First-principles data

Formula	Case	Functional	Remark	Result
bare Ru(0001)	reaction [C5H6O2]H* + Ru(EtCp)2 → [C5H6O2]Ru(EtCp)* + EtCpH (Ru(EtCp)2 = bis(ethylcyclopentadienyl)ruthenium) at a full inhibitor layer of acetylacetone (enol) (bound by Hacac → C5H7O2* + ½ H2; 2.5 per nm²), less one molecule per cell,, 1.57 nm² cell, gas at 10 Pa	transition-state theory on optB88-vdW//r²SCAN+rVV10	not checked against measurements; no saddle was found; the products lie above the transition state; with estimated vibrations	common logarithm of the net per-site reaction rate in s⁻¹ at 150 °C, competition from other reactions ignored 1.7; common logarithm of the net per-site reaction rate in s⁻¹ at 250 °C, competition from other reactions ignored 1.2; common logarithm of the net per-site reaction rate in s⁻¹ at 350 °C, competition from other reactions ignored 0.8
α-cristobalite SiO2(101) with 4.9 single silanols per nm²	reaction O-H* + MoOCl4 → O-MoOCl3* + HCl, 1.63 nm² cell, gas at 10 Pa	transition-state theory on ωB97M-V//r²SCAN+rVV10	r2SCAN+rVV10 missed its lab check on sticking probabilities; a lower path may exist	common logarithm of the net per-site reaction rate in s⁻¹ at 150 °C, competition from other reactions ignored 0.7; common logarithm of the net per-site reaction rate in s⁻¹ at 250 °C, competition from other reactions ignored 0.5; common logarithm of the net per-site reaction rate in s⁻¹ at 350 °C, competition from other reactions ignored 0.3; common logarithm of the net per-site reaction rate in s⁻¹ at 450 °C, competition from other reactions ignored 0.3